When an O atom (of a hydroxyl; neighbours In at 2.09 Å (which has 5 O), In at 2.14 Å (6 O), In at 2.55 Å (6 O); H at 0.992 Å; 0.99 Å from the defect) at interstitial H (charge +1; as a hydroxyl; nearest metals In at 2.5 Å, In at 2.5 Å, In at 2.8 Å, In at 3.0 Å and In at 3.1 Å) in non-crystalline In-Ga oxide of metal composition In:Ga = 2:1 (broadening = 1 eV, energy calibrated to expt. ZnO peak) is calculated with r2SCAN with a full core hole (remark: not checked against measurements; a learned potential made the glass), the absolute height of the 1st of 3 peaks in the oxygen K-edge absorption spectrum is 0.75 Mb, the O K-edge XANES peak height (absolute cross section, 2nd of 3 peaks) is 1.36 Mb and the O K-edge absorption cross section at the 3rd of 3 peaks is 1.11 Mb.

We ran LAK with a full core hole on r2SCAN geometries on an O atom (neighbours Ga at 1.82 Å (which has 4 O), Ga at 1.85 Å (4 O), Zn at 1.94 Å (4 O)) in low-density non-crystalline InGaZnO4 (mass density 5.24 g/cm³) (pristine, quenched model 7, 1 eV broadening, energies calibrated against the measured ZnO peak) (remark: not checked against measurements; a learned potential made the glass) and found that its absolute height of the 1st of 2 peaks in the oxygen K-edge absorption spectrum is 1.10 Mb and its O K-edge XANES peak height (absolute cross section, 2nd of 2 peaks) is 0.99 Mb.